Computed values

Q: What does LAK on r²SCAN geometries give for a Ga atom (bonded to 5 O; 2.88 Å from the defect) at an O vacancy holding two H (charge +2; as one H on metal and a hydroxyl; the missing O was bonded to 1 In and 2 Ga; nearest metals Ga at 1.8 Å, In at 2.2 Å, Ga at 2.5 Å, Ga at 3.4 Å and Ga at 3.8 Å) in amorphous In-Ga-Zn-O (In:Ga:Zn = 2:3:1) (remark: such values missed their lab check; a learned potential made the glass)?
A: The gallium-71 quadrupolar coupling C_Q is 8.7 MHz.

Task: estimate the HSE06 on r²SCAN geometries result for a Ga atom (neighbours O at 1.82, 1.82, 1.82 and 1.95 Å; nearest metal Ga at 3.00 Å; 2.41 Å from the defect) at interstitial H (charge +1; as a hydroxyl; nearest metals Ga at 2.4 Å, Ga at 2.4 Å, Ga at 2.4 Å, Ga at 2.5 Å and Ga at 2.9 Å) in amorphous Ga-Zn-O with Ga:Zn = 5:1 (remark: such values missed their lab check; a learned potential made the glass).
Answer: gallium-71 quadrupolar coupling C_Q 29.1 MHz and electric field gradient asymmetry parameter 0.61